Calculated properties

Within transition-state theory on rev-vdW-DF2//r2SCAN+rVV10 (no better than guessing on published processes), the initial uptake of bis(cyclopentadienyl)ruthenium after the inhibitor acetylacetone (enol) (100 Pa; a layer with a one-molecule gap in each cell wherever it stays) on bare Ru(0001) vs. a-SiO2 (4.1 OH/nm²) (precursor pressure at the surface 10 Pa) (remark: this method missed its lab check on sticking probabilities; first steps on ideal surfaces, not a film's selectivity; one patch of a glass that a learned potential made; the slab has a lower form; this approach missed its lab check on selectivity; uptake on Ru(0001) may be too high) is found to have a base-10 logarithm of the uptake rate on Ru(0001) relative to SiO2 at 150 °C of 17.7, a base-10 logarithm of the uptake rate on Ru(0001) relative to SiO2 at 250 °C of 13.5 and a base-10 logarithm of the uptake rate on Ru(0001) relative to SiO2 at 350 °C of 10.7.